crystal & method & remark & reaction energy relative to isolated adsorbed species, without coadsorbate interactions [eV] \\
\hline
CH$_3$CO(a) → CH$_3$C(a) + O(a) on the Rh(211) facet & optB88-vdW//rev-vdW-DF2 & not checked against measurements & -0.14 \\